First-principles data

With HSE06 on r2SCAN geometries, we obtain for an O atom (bonded to 2 In, 1 Ga and 1 Zn; 2.89 Å from the defect) at interstitial H (charge -1; as H on metal; nearest metals Zn at 1.5 Å, Ga at 2.5 Å, Ga at 2.7 Å, In at 2.9 Å and Ga at 3.0 Å) in amorphous InGaZnO4 (cooled at 3 K/ps) (remark: such values missed their lab check; a learned potential made the glass; usually not the lowest form at this charge; includes a lasting rearrangement of the glass) a ¹⁷O quadrupolar coupling constant C_Q of 2.98 MHz.